Calculated properties

Cs2ZrAg2Po4 in C222
functional: r2SCAN+rVV10 shifted to the HSE06 gap
refractive index at 589 nm (along a): 3.16
refractive index at 589 nm (along b): 3.22
refractive index at 589 nm (along c): 3.09

O<sub>6</sub>Te<sub>2</sub>Ti in P2<sub>1</sub>/c, No. 14
functional: r2SCAN shifted to the HSE06 gap
refractive index at 589 nm (at 3° from c): 2.07
refractive index at 589 nm (along b): 2.18
refractive index at 589 nm (nearly perpendicular to the bc plane): 2.20

TlUOBr4 in C2/m
functional: r2SCAN+rVV10 shifted to the HSE06 gap
refractive index at 589 nm (along b): 2.07
refractive index at 589 nm (nearly perpendicular to the bc plane): 2.16
refractive index at 589 nm (at 3° from c): 2.25

ordered GeTe<sub>0.5</sub>Se<sub>0.5</sub> in R-3m, No. 166
functional: r2SCAN shifted to the HSE06 gap
refractive index at 589 nm (across c): 4.23
refractive index at 589 nm (along c): 4.27

Rb2Ag2SrCl6 in C2/m
functional: r2SCAN+rVV10 shifted to the HSE06 gap
refractive index at 589 nm (at 3° from c): 1.68
refractive index at 589 nm (along b): 1.69
refractive index at 589 nm (nearly perpendicular to the bc plane): 1.74

CrO<sub>8</sub>P<sub>2</sub>Sr in C2/m, No. 12
functional: r2SCAN+U shifted to the HSE06 gap
refractive index at 589 nm (at 35° from a): 1.78
refractive index at 589 nm (at 40° from c): 2.11
refractive index at 589 nm (along b): 2.17

Cu<sub>2</sub>HfSSeTe in C2/m, No. 12
functional: r2SCAN shifted to the HSE06 gap
refractive index at 589 nm (along b): 3.32
refractive index at 589 nm (at 7° from a): 3.39
refractive index at 589 nm (nearly perpendicular to the ab plane): 4.19

CdCs<sub>3</sub>I<sub>5</sub> in Pnma, No. 62
functional: r2SCAN+rVV10 shifted to the HSE06 gap
refractive index at 589 nm (along a): 1.89
refractive index at 589 nm (along b): 1.92
refractive index at 589 nm (along c): 1.90

Ag<sub>3</sub>Bi<sub>2</sub>Fr<sub>3</sub> in R-3m, No. 166
functional: r2SCAN+rVV10 shifted to the HSE06 gap
refractive index at 589 nm (across c): 4.05
refractive index at 589 nm (along c): 4.45

KO<sub>4</sub>STl in P2<sub>1</sub>/m, No. 11
functional: r2SCAN shifted to the HSE06 gap
refractive index at 589 nm (at 31° from a): 1.70
refractive index at 589 nm (at 13° from c): 1.71
refractive index at 589 nm (along b): 1.72

C<sub>10</sub>H<sub>22</sub>N<sub>4</sub>S<sub>2</sub> in P2<sub>1</sub>/c, No. 14
functional: r2SCAN+rVV10 shifted to the HSE06 gap
refractive index at 589 nm (at 25° from c): 1.59
refractive index at 589 nm (along b): 1.71
refractive index at 589 nm (at 10° from a): 1.78

NiO<sub>8</sub>V<sub>3</sub> in P1, No. 1
functional: r2SCAN+U shifted to the HSE06 gap
refractive index at 589 nm (at 25° from a): 2.47
refractive index at 589 nm (at 23° from c): 2.62
refractive index at 589 nm (at 22° from b): 2.97

B<sub>2</sub>EuK<sub>3</sub>O<sub>6</sub> in Pnnm, No. 58
functional: r2SCAN shifted to the HSE06 gap
refractive index at 589 nm (along a): 1.64
refractive index at 589 nm (along b): 1.70
refractive index at 589 nm (along c): 1.77

K<sub>3</sub>O<sub>6</sub>Os<sub>2</sub>Rb in P-3, No. 147
functional: r2SCAN shifted to the HSE06 gap
refractive index at 589 nm (across c): 1.80
refractive index at 589 nm (along c): 1.70

AcCmV<sub>2</sub>O<sub>8</sub> in I-4m2, No. 119
functional: r2SCAN shifted to the HSE06 gap
refractive index at 589 nm (across c): 2.00
refractive index at 589 nm (along c): 2.16

RbSrScCl6 in P-31c
functional: r2SCAN+rVV10 shifted to the HSE06 gap
refractive index at 589 nm (across c): 1.66
refractive index at 589 nm (along c): 1.64

NASICON-type sodium dizirconium tris(phosphate)
functional: r2SCAN shifted to the HSE06 gap
refractive index at 589 nm (across c): 1.66
refractive index at 589 nm (along c): 1.68

As<sub>2</sub>Fr<sub>2</sub>S<sub>6</sub>Sn in P-3m1, No. 164
functional: r2SCAN+rVV10 shifted to the HSE06 gap
refractive index at 589 nm (across c): 3.03
refractive index at 589 nm (along c): 2.30

C<sub>20</sub>H<sub>14</sub>N<sub>6</sub>PdS<sub>4</sub> in P-1, No. 2
functional: r2SCAN+rVV10 shifted to the HSE06 gap
refractive index at 589 nm (at 31° from b): 1.67
refractive index at 589 nm (at 29° from c): 2.88
refractive index at 589 nm (at 41° from a): 3.07

Bi<sub>3</sub>S<sub>6</sub>Sc in R-3, No. 148
functional: r2SCAN+rVV10 shifted to the HSE06 gap
refractive index at 589 nm (across c): 3.60
refractive index at 589 nm (along c): 3.34

Cl<sub>8</sub>O<sub>3</sub>P<sub>2</sub>Sn in P-1, No. 2
functional: r2SCAN+rVV10 shifted to the HSE06 gap
refractive index at 589 nm (at 18° from a): 1.73
refractive index at 589 nm (at 49° from c): 1.74
refractive index at 589 nm (at 39° from b): 1.76

strontium hexafluorogermanate in R-3m, No. 166
functional: r2SCAN shifted to the HSE06 gap
refractive index at 589 nm (across c): 1.47
refractive index at 589 nm (along c): 1.49

La<sub>2</sub>N<sub>2</sub>Te<sub>2</sub>Zr in I4/mmm, No. 139
functional: r2SCAN shifted to the HSE06 gap
refractive index at 589 nm (across c): 3.68
refractive index at 589 nm (along c): 3.85

C<sub>3</sub>H<sub>6</sub>O<sub>2</sub> in Pnma, No. 62
functional: r2SCAN+rVV10 shifted to the HSE06 gap
refractive index at 589 nm (along a): 1.65
refractive index at 589 nm (along b): 1.49
refractive index at 589 nm (along c): 1.58